Calculated properties

CuPdAu₁₀ (space group #12) was studied in vdW-DF-cx (remark: doubtful: it includes the strain energy of another functional's geometry), where its mixing enthalpy with respect to Cmmm PdAu₅ and Cmmm CuAu₅ equals 6.489 meV atom⁻¹. Within r2SCAN, Te incorporated on the As sublattice (Te_{As}) (site 1 of 2) in Ga₂Al₂PAs₃ (space group #25) (1 out of 12) is found to have a calculated largest eigenvalue gap in the neighborhood of the Fermi level of 1.443 eV and a calculated E_gap (HOMO-LUMO) of 0.000 eV. Within HSE06, Y₃Ir₂NiAl₃ (space group #189) (remark: doubtful: it includes the strain energy of another functional's geometry) is found to have an enthalpy of formation of -0.88 eV atom⁻¹. Within r2SCAN+rVV10, a neutral C interstitial (Cᵢ) in Nb₂CSe₂ (space group #164) (supercell size: 35 atoms) is found to have a density of electronic states g(E) within roughly 0.4 eV on either side of the Fermi level of 0.261 states/eV per atom.